First-principles data

- C2NbW in Imm2: HSE06 calculated E_g 0.00 eV
- Br2Cl2Cs2Pb in I4/mmm, (100) surface plane, 8.4 Å thick film: r2SCAN surface energy per unit area 0.15 J/m2
- N4Sc5 in R-3m, P_N defect (site 1 of 2), 6.25% P doping: HSE06 average DOS within approximately ±0.4 eV of the Fermi level 0.269 states/eV per atom
- Co4FePd5 in Pmmm: PBEsol atomic volume 12.8 Å³/atom
- Ag7Sn in Fm-3m, neutral C_i defect, 32-atom cell, Ag-rich growth conditions: MS-PBEl (remark: doubtful: it includes the strain energy of another functional's geometry) defect formation energy 4.00 eV
- AgS4SrTa in P21/m, (100) surface plane, 11.8 Å thick film: r2SCAN ⟨d_NN⟩ 2.411 Å, film thickness (nucleus to nucleus) 12.02 Å, separation of the closest pair of atoms 2.183 Å
- Pt5WZn4 in P4/mmm: PBEsol average DOS within approximately ±0.2 eV of the Fermi level 0.331 states/eV per atom
- Ag3Ni2O6Pt in C2/m, (010) surface plane, 4.5 Å thick film: PET-OMat-S (machine-learned potential) surface energy per unit area 0.82 J/m2
- Ca4Zn3Sn in R-3m: r2SCAN average DOS within approximately ±0.2 eV of the Fermi level 0.632 states/eV per atom
- MoNb2W in P4/mmm, neutral V_Nb defect, supercell of 32 atoms: HISS average DOS within approximately ±0.4 eV of the Fermi level 0.601 states/eV per atom
- In3NSb2 in I-4m2, (100) surface plane, 6.3 Å thick film: r2SCAN ⟨d_NN⟩ 2.494 Å, film thickness (nucleus to nucleus) 5.306 Å, separation of the closest pair of atoms 2.141 Å
- Au2Ag7Sn3 in Amm2, Ga substituting for Sn (next to 6 Ag and 6 Sn), 1 in 9: r2SCAN+SOC (remark: doubtful: it includes the strain energy of another functional's geometry) substitution energy E_sub -0.45 eV